Calculated properties

crystal & symmetry & theory & volume [A^3/atom] \\
\hline
V$_{2}$IrIn$_{3}$ & P6$_{3}$/mmc, hexagonal & DFT-PBE & 19 \\